Computed values

Crystal & Symmetry & Case & Method & Remark & Result \\
\hline
amorphous SiO2 with 4.1 OH per nm² & - & reaction [C2H3O2]* + MoOCl4 → Cl* + [C2H3O2]MoOCl3 at a full inhibitor layer of acetic acid (bound by AcOH + OH* → C2H3O2* + H2O; 3.4 per nm²), 1.45 nm² cell, gas at 10 Pa & transition-state theory on HSE06-D3(BJ)//r2SCAN+rVV10 & not checked against measurements; an unconfirmed saddle; one patch of a glass that a learned potential made; the slab has a lower form; with estimated vibrations & Arrhenius activation energy of the reaction from the adsorbed state (400 °C) 1.98 eV; log10 of the rate constant of the reaction from the adsorbed state in s⁻¹ (400 °C) -1.6; log10 of the reverse rate constant in s⁻¹ (400 °C) 3.9; log10 of the reaction probability per collision (400 °C) -11.6 \\
hydroxylated (1̄11) surface of monoclinic HfO₂ with 2.3 terminal and 2.3 bridging OH groups per nm² & - & surface Hf atom (bonded to 6 O, and to O of the adsorbate; 1.9 Å below the adsorbate-free surface's top heavy atom; one of 2 alike) beside intact adsorbed MeSO3H, adsorbate coverage of 0.76 per nm² & r2SCAN+rVV10 & at best metastable, as a reacted form is lower & shortest bond length Hf-O 2.02 Å; longest bond length Hf-O 2.26 Å; bond length Hf-O (to the adsorbate) 2.39 Å \\
gaseous SbMe2(NHMe)⁺ & - & doublet, cation of: dimethyl(methylamido)antimony & ωB97X-D3(BJ) & - & Sb-C distance (center to ligand) 2.113 Å; Sb-N distance 1.985 Å; C-Sb-C angle 106 degrees; smallest C-Sb-N angle 100 degrees; largest C-Sb-N angle 101 degrees \\
rutile tin dioxide & - & N_O–V_O center, charge +2, spin 1/2, about C2v symmetry, nucleus: O with 3 Sn at 2.04 to 2.07 Å, 3.45 Å from the atom with the most spin, mean of 2 alike & HSE & - & isotropic ¹⁷O hyperfine coupling a 0.24 MHz; axial ¹⁷O hyperfine coupling b (A∥ = a + 2b) -0.73 MHz; quadrupole coupling eQVzz/h of ¹⁷O 6.51 MHz; field-gradient asymmetry η 0.18; net spin on the atom (in its Voronoi cell) 0.003 electrons; net p spin on the atom (in its PAW sphere) 0.002 electrons \\
gas-phase dissociation AcOEt⁺ → OAc⁺ (rearranged) + C2H5 & - & parent molecule: ethyl acetate & ωB97M-V//ωB97X-D3(BJ) & not checked against measurements & dissociation energy at 0 K 1.55 eV \\
La-doped polar orthorhombic Hf₀.₅Zr₀.₅O₂ (Pca2₁) with La on 6.25% of cation sites and charge-compensating vacancies on 1.56% of O sites & - & (111) film, biaxial strain ε = +3%, one quasi-random cation arrangement in a Hf₁₅Zr₁₅La₂O₆₃ cell & HSE06 on r2SCAN+rVV10 geometries & not checked against measurements & theoretical band gap (counting any defect levels) 5.06 eV \\
HfSiO₄ (amorphous) & - & one Ar atom, energetically preferred site in one glass model, centered 2.63 Å from the nearest atom of the unperturbed network, closest approach Ar–O at 2.77 Å & r2SCAN+rVV10 & not checked against measurements; a learned potential made the glass & solution energy (from the free gas, negative if bound) 0.03 eV; zero-point correction to the solution energy 0.02 eV \\
β-Ga2O3 & C2/m & C on O's site next to N on O's site, charge 0, spin 1/2, on the O site with 3 Ga at a mean 1.87 Å and the O site with 3 Ga at a mean 1.87 Å, about Cs symmetry, nucleus: Ga with 3 O at 1.83 to 1.86 Å and 1 C at 2.05 Å, 2.05 Å from the atom with the most spin, mean of 2 alike & DD-PBE0 on HSE06 geometries & this charge is never the stable one & quadrupole coupling eQVzz/h of ⁶⁹Ga -23.3 MHz; net spin on the atom (in its Voronoi cell) 0.076 electrons \\
amorphous In-Ga-Zn oxide (In:Ga:Zn = 3:2:1) & - & Ga atom (bonded to 5 O; 3.75 Å from the defect) at interstitial H (charge -1; as a hydroxyl; nearest metals Zn at 2.3 Å, In at 2.5 Å, Ga at 2.6 Å, In at 2.8 Å and In at 3.4 Å) & LAK on r2SCAN geometries & such values missed their lab check; a learned potential made the glass; it may ionize in a larger cell; metals trap two of the electrons, and in HSE06 such forms are almost never as stable as charge +1; the sign means little, as η is near 1 & quadrupole coupling C_Q of ⁷¹Ga 9.7 MHz \\
P segregated to the Σ3 (112)[11̄0] coherent twin STGB in body-centred cubic Mo & - & replacing Mo, 8.22 solute atoms per nm² & r2SCAN + Landauer transport & this method missed its lab check on pure metals' clean boundaries; the solute changed the boundary's structure; may not be converged & specific resistance added to the clean boundary's 0.466 fΩ m²; specific resistance 1.13 fΩ m²; mean electron reflection probability 57.4 %; Landauer conductance per area 0.5098 ×10¹⁵ S/m² \\
an O vacancy in amorphous In-Ga-Zn oxide (In:Ga:Zn = 2:3:1) & - & Fermi level at the conduction band minimum, against ½O2 & DD-PBE0 & a learned potential made the glass; not checked against measurements & standard deviation over samples of the lowest formation energy plus long-range migration barrier (charge +2) 0.19 eV \\
AlN(0001) with OH and H₂O coadsorbed in a 3:1 ratio and occupying all top-layer Al sites & - & band of the O-H stretch of hydrogen-bonded OH2 bonded to Al (the 6th highest in wavenumber of 6 such; one mode per cell), A_cell = 1.0 nm² & r2SCAN+rVV10 & the slab has an unscreened polarization field; noisy force constants & harmonic wavenumber 2586 cm-1; harmonic wavenumber with D in place of H 1896 cm-1 \\